Calculated properties

formula, space group, method, result
Pd₂YSi₂, I4/mmm, DFT (r2SCAN), mean on site force constant (Y) 94 N/m; mean on site force constant (Pd) 122 N/m; mean on site force constant (Si) 158 N/m
SnMgAg₂S₄, I4̄, DFT (r2SCAN), mean on site force constant (Ag) 42 N/m; mean on site force constant (Mg) 108 N/m; mean on site force constant (Sn) 225 N/m; mean on site force constant (S) 128 N/m